A carbon-for-oxygen substitution in rutile tin(IV) oxide (space group P4_2/mnm, No. 136) (q = -1, 1 unpaired spin) was studied in r²SCAN, where its C off-centering distance d_off equals 0.03 angstrom.